First-principles data

Task: estimate the DFT-r2SCAN result for CuAlSiTe4 (I-4) (-3% biaxial strain in the (001) plane).
Answer: ΔE vs. the undeformed cell 7.536 meV/atom and average in-plane stress (tensile positive) -1.391 GPa

Task: estimate the PET-OMAD-S+D3(BJ) (machine-learned potential) result for Mg₄La₄N₄SO₃ (#8) (+3% isotropic strain within the (001) plane).
Answer: ΔE vs. the undeformed cell 9.260 meV/atom and average in-plane stress (tensile positive) 2.285 GPa

Task: estimate the MACE-MPA-0 (machine-learned potential) result for Ga2Se2Te (I41md) (+1% biaxial strain in the (100) plane).
Answer: ΔE vs. the undeformed cell 0.998 meV/atom and average in-plane stress (tensile positive) 0.526 GPa

Task: estimate the DFT-r2SCAN result for tetragonal perovskite strontium hafnate (ε_[110] = +0.75%, uniaxial).
Answer: ΔE vs. the undeformed cell 0.610 meV/atom and longitudinal stress in uniaxial tension (+) or compression (−) 2.091 GPa

Task: estimate the MACE-MPA-0 (machine-learned potential) result for Ba₄TiRuO₈ (#65) (ε_[010] = -1.5%, uniaxial).
Answer: ΔE vs. the undeformed cell 1.536 meV/atom and longitudinal stress in uniaxial tension (+) or compression (−) -2.092 GPa

Task: estimate the PET-OMat-S+D3(BJ) (machine-learned potential) result for Bi₂Ge₃O₉ (#176) (+0.5% isotropic strain within the (0001) plane).
Answer: ΔE vs. the undeformed cell 0.240 meV/atom and average in-plane stress (tensile positive) 0.504 GPa

Q: What does r2SCAN+D3(BJ) give for zinc-blende indium nitride (applied [110]–[001] shear of +4.5%)?
A: The ΔE vs. the undeformed cell is 8.182 meV/atom and the shearing stress is 3.793 GPa.

Task: estimate the DFT-r2SCAN result for LaYScAlO₆ (#146) (under uniaxial strain of -1.5% in the [11-20] direction, other dimensions fixed).
Answer: ΔE vs. the undeformed cell 2.910 meV/atom and longitudinal stress in uniaxial tension (+) or compression (−) -4.670 GPa